First-principles data

ordered Hf0.5Ti1.5SiC3 (P3m1, No. 156), uniaxial strain ε = +2.4% along [11-20]
functional: DFT (PBEsol)
mean transverse strain: -0.740 %

Co2NiPt3 (P3m1, No. 156)
functional: MACE-MPA-0 (machine-learned potential)
remark: without LO-TO splitting
highest zone-center phonon frequency: 253 cm-1

Ba3SrAu2O (C2/m, No. 12)
functional: r2SCAN meta-GGA
density of states within about 0.4 eV of the Fermi level: 0.711 states/eV per atom

CrGa3 (I4/mmm, No. 139), lattice fixed to that of CrAl3
functional: r2SCAN+rVV10
calculated band gap: 0.00 eV

Zr2N2O (I4/mmm, No. 139), biaxially strained by +2% in the (100) plane
functional: DFT (PBEsol)
lowest optical phonon at the zone centre (negative if imaginary): 161.1 cm⁻¹
mean electronic relative permittivity: 5.921
long-wavelength refractive index (mean over directions): 2.433

Tl2TeO2F4 (I4/m, No. 87)
functional: DD-r2SCANH
calculated smallest direct gap: 5.646 eV

Sn3SSeTe (C2, No. 5)
functional: DFT (PBEsol)
remark: doubtful: it relaxed to a cell whose proportions differ from the given one's by over 8%
volume: 27.0 Å³/atom

Ta4InSnC2 (P-6m2)
functional: HSEsol
elastic constant C33: 325.2 GPa
elastic constant C44: 122.7 GPa
Poisson's ratio (Hill average): 0.273
longitudinal speed of sound in a polycrystal: 5.085 km/s
transverse speed of sound in a polycrystal: 2.843 km/s
elastic Debye temperature: 380.4 K

BaLa2Nb2O9 (I4/mmm, No. 139)
functional: HSE06 hybrid DFT
volume: 14.1 Å³/atom

Y4N2STe2 (C2/m)
functional: r2SCAN meta-GGA
formation energy: -2.00 eV/atom

ordered Ba0.5Sr0.5AuSH (P4mm, No. 99)
functional: DFT (PBEsol)
formation energy: -0.68 eV/atom

PtRh3Al4 (Im-3m, No. 229)
functional: HISS
remark: doubtful: the cell is unstable against strain in DFT
elastic constant C11: 154.2 GPa
elastic constant C12: 255.9 GPa
elastic constant C44: 118.4 GPa